DFT results

At the HSE06 level, Li4Mn3Sn2O9 (P63cm) shows a calculated band gap of 2.30 eV.
At the r2SCAN level, the tetragonal Cd2Hg(111) surface (I4/mmm) shows a surface energy of 0.50 J/m2.
According to r2SCAN, BaSrAu2As2 (Pnnm) has a bulk modulus of 60 GPa.
According to r2SCAN+rVV10, monoclinic Ir2SiO7 (C2/c) has a volume of 9.5 Å³/atom.